L10 NiFe (P4/mmm), under +0.75% of biaxial strain in the (001) plane; DFT-PBEsol; unit-cell edge length a 2.502 Å; lattice constant c 3.484 Å; vs experiment: unstrained NiFe (tetrataenite, tetraauricupride type, P4/mmm): a = 2.533, c = 3.582 Å (primitive tetragonal cell, Z=1)
zirconium titanium nitride ZrTi2N3 (C2/m), Hf_{Zr} center, 1 out of 5; DFT-PBE; unit-cell edge length a 5.365 Å; unit-cell parameter b 9.288 Å; lattice constant c 3.093 Å; mean distance between the dopant and its 6 nearest neighbours 2.199 Å; relative change in mean atomic volume -0.271 %
tr6-calcium disilicide; DFT-PBEsol; unit-cell edge length a 3.850 Å; lattice constant c 29.82 Å; calculated density 2.506 g/cm3; mean nearest-neighbour distance 2.586 Å; minimum atomic pair distance r_min 2.363 Å; vs experiment: a = 3.89, c = 30.53 Å (C12), density = 2.5 g/cm³ (298 K)
HfReS2Se2 (P-6m2), Br_{S} center, 1 out of 8; PBE+D3(BJ); unit-cell edge length a 3.444 Å; lattice constant c 12.22 Å; mean distance between the dopant and its 3 nearest neighbours 2.720 Å; relative change in mean atomic volume 1.753 %
Cd3Zn3S4Se2 (P3m1); DFT-PBE; unit-cell edge length a 4.077 Å; lattice constant c 20.21 Å
hafnium zirconium silicide HfZrSi2 (P21/c); DFT-PBEsol; unit-cell edge length a 6.452 Å; unit-cell parameter b 6.882 Å; lattice constant c 6.453 Å; calculated density 7.969 g/cm3; mean nearest-neighbour distance 2.576 Å; cell angle beta (conventional cell) 108.6 °
BiSSbTe2 (C2/m); PBE+D3(BJ); unit-cell edge length a 19.59 Å; unit-cell parameter b 4.193 Å; lattice constant c 7.277 Å; calculated density 6.921 g/cm3; mean nearest-neighbour distance 2.952 Å; cell angle beta (conventional cell) 97.04 °
ferric oxychloride (P2/c); rev-vdW-DF2; unit-cell edge length a 3.351 Å; unit-cell parameter b 7.798 Å; lattice constant c 4.912 Å
Ga5AlN3P3 (P3m1); DFT (r2SCAN); unit-cell edge length a 3.505 Å; lattice constant c 17.34 Å
zirconium dioxide (C2/m); DFT-PBEsol; unit-cell edge length a 13.22 Å; unit-cell parameter b 3.976 Å; lattice constant c 7.030 Å
Au-Sn-Bi compound Au4SnBi (R3), Pb_{Bi} center, 1 out of 4; DFT-PBE; unit-cell edge length a 5.654 Å; lattice constant c 14.07 Å; mean distance between the dopant and its 16 nearest neighbours 3.386 Å; relative change in mean atomic volume -0.013 %
vanadium tantalum niobium carbide VTaNbC3 (P3m1), Hf_{V} center, 1 out of 4; DFT (r2SCAN); unit-cell edge length a 3.133 Å; lattice constant c 7.620 Å; mean distance between the dopant and its 6 nearest neighbours 2.226 Å; relative change in mean atomic volume 2.940 %